{"compound": "solid Os(C18H30)(cod) (C18H30 has SMILES CCc1c(CC)c(CC)c(CC)c(CC)c1CC)", "system": "molecular crystal, space group P-1, 2 formula units per primitive cell, hypothetical packing copied from the Ru analogue", "method": "rev-vdW-DF2", "average Os-C bond distance [Å]": 2.222, "min. intermol. H-H dist. [Å]": 2.07, "smallest intermolecular C–H separation [Å]": 2.75, "min. intermol. C-C dist. [Å]": 3.55}